Calculated properties

- barium tin fluoride (BaSnF6) (Fm-3m), -1.6% biaxial strain in the (001) plane: GGA-PBEsol calculated E_g 5.97 eV
- CdHg2SSeTe (P2_1): GGA-PBEsol formation energy from the elements -0.29 eV atom⁻¹